Computed values

When SnZrCl6 in R-3 (-0.8% uniaxial strain along [0001]) is calculated with HSE06 hybrid DFT, the lowest zone-centre optic mode frequency (negative when imaginary) is 33.66 1/cm.